First-principles data

YZnAsO [P4/nmm], Mg on Y's site, in the growth that favours it most
functional: r²SCAN with HSE06 band edges
E_f(q = 0, E_F = E_VBM): 1.51 eV
E_f(q = -1, E_F = E_VBM): 1.52 eV

alpha-lanthanum metaborate, substitutional fluorine on the oxygen site, 8f site at (0.2, 0.42, 0.5), most favorable growth conditions for the defect
functional: r²SCAN with HSE06 band edges
E_f(q = +1, E_F = E_VBM): -3.01 eV
E_f(q = 0, E_F = E_VBM): 2.47 eV
E_f(q = -1, E_F = E_VBM): 7.01 eV